With PBE, we obtain for GaN (gallium nitride) (at 10 GPa) a volume change of -5.090 %. With r2SCAN, we obtain for layered lithium niobite (at 1.5 GPa) a volume change of -0.932 %. Calculations on ordered W0.5Mo0.5O3 (P4/mmm, tetragonal) (at 8 GPa) with PBEsol yield a volume change of -3.119 %. With PBE+D3(BJ), we obtain for HfWS2Se2 (P3m1, trigonal) (at 2 GPa) a volume change of -3.899 %. With PBE, we obtain for La2FeAlO6 (P4/mmm, tetragonal) (at 5 GPa) a volume change of -2.436 %. Calculations on SnTiC2 (R-3m, rhombohedral) (at 3 GPa) with PBEsol yield a volume change of -1.394 %. Calculations on HfRuMoN3 (I4mm, tetragonal) (at 8 GPa) with PBEsol yield a volume change of -3.201 %. Calculations on ordered In0.5Ga0.25Al0.25N (P3m1, trigonal) (at 12 GPa) with PBE yield a volume change of -6.874 %. With PBEsol, we obtain for ordered SrTi0.5Zr0.5O3 (P4/mmm, tetragonal) (at 2 GPa) a volume change of -1.107 %. Calculations on Mn3PtN (R-3m, rhombohedral) (at 8 GPa) with PBEsol yield a volume change of -5.554 %. With PBEsol, we obtain for Ag2Li3F5 (I4/mmm, tetragonal) (at 3 GPa) a volume change of -3.766 %. With PBEsol, we obtain for Pt2Ge (P6_3/mmc, hexagonal) (at 3 GPa) a volume change of -1.566 %. With PBE, we obtain for NaLi2CuTiSe4 (P-42m) (at 1 GPa) a volume change of -3.488 %. With PBEsol, we obtain for Zn3InGaO6 (R3m, rhombohedral) (at 12 GPa) a volume change of -6.286 %. Calculations on CsSnClI2 (P4/mmm) (at 4 GPa) with PBE yield a volume change of -14.67 %. Calculations on ordered Ga0.125Al0.875N (P3m1, trigonal) (at 3 GPa) with PBE yield a volume change of -1.510 %. With rev-vdW-DF2, we obtain for CdPbAsCl (P3m1, trigonal) (at 1.5 GPa) a volume change of -5.104 %. Calculations on ordered Hf0.25Zr0.5Ti0.25O2 (P-4m2, tetragonal) (at 16 GPa) with PBEsol yield a volume change of -6.730 %. With PBE, we obtain for Ag3Bi2SbS6 (P-3m1, trigonal) (at 3 GPa) a volume change of -4.255 %. Calculations on VW4Si10 (I4/mmm, tetragonal) (at 6 GPa) with PBE yield a volume change of -2.685 %. With PBEsol, we obtain for Zr3Fe4Sb2 (P-62m) (at 1.5 GPa) a volume change of -0.936 %. Calculations on TaVS5 (I4mm, tetragonal) (at 1 GPa) with PBEsol yield a volume change of -1.788 %. With LDA, we obtain for Nb2VN3 (P-6m2) (at 4 GPa) a volume change of -1.103 %. With PBE, we obtain for PbCdSeTe (R3m) (at 2 GPa) a volume change of -3.770 %.